With HSE06, we obtain for an O vacancy near the interface of SiO2 on Si(001) (0.1 Å into the Si from interface 1, total charge 0, reaction: Si-Si + HCl → Si-Cl + H-Si) (remark: one path at one site in one model; not checked against measurements) an initial-state energy relative to the isolated neutral site and gas-phase HCl of 0.10 eV, an energy of the transition state with respect to the neutral site plus free HCl of 1.33 eV and an energy of the final state with respect to the neutral site plus free HCl of 0.43 eV.
With r²SCAN, we obtain for an O vacancy in the near-interface region of SiO2 on strained Si0.75Ge0.25(001) (matched to Si) (0.9 Å into the Si0.75Ge0.25 from interface 1, total charge 0, reaction: Si-Si + HCl → Si-Cl + H-Si) (remark: one path at one site in one model; an end point may not be fully relaxed; not checked against measurements) an initial-state energy relative to the isolated neutral site and gas-phase HCl of 0.53 eV and an energy of the final state with respect to the neutral site plus free HCl of -0.62 eV.